## orthorhombic GaB2AsSb2 (space group Imm2, No. 44)
PET-OMat-S (machine-learned potential) results
formation energy: 0.2 eV per atom

## PdCo3GeSi3 (space group Pm)
PBEsol results
formation energy: -0.5 eV per atom

## tetragonal TlReS4 (space group I41/amd, No. 141)
PBE results
formation energy: -0.2 eV per atom

## InVP2Cl2 (space group Pm)
PBE+D3(BJ) results
formation energy: -0.5 eV per atom

## tetragonal Sr2HfNbO6 (space group P4/mmm, No. 123)
PBE results
remark: doubtful: it includes the strain energy of another functional's geometry
formation energy: -3.1 eV per atom

## hexagonal Y2ScAlO6 (space group P-6m2, No. 187)
PBEsol results
formation energy: -3.5 eV per atom

## trigonal Ga2NP (space group P3m1, No. 156)
rev-vdW-DF2 results
formation energy: 0.0 eV per atom

## trigonal FeNiSbBr (space group P3m1, No. 156)
LDA results
remark: doubtful: it includes the strain energy of another functional's geometry
formation energy: 0.1 eV per atom